DFT results

| formula | space group | method | result |
|---|---|---|---|
| Cs3AuTe2 | R-3c | r2SCAN+rVV10 | mean on site force constant (Cs) 23 N/m; mean on site force constant (Au) 94 N/m; mean on site force constant (Te) 74 N/m |
| Ti2Fe4Al3 | P-3m1 | DFT-r2SCAN | magnetic moment 0.11 μB per atom |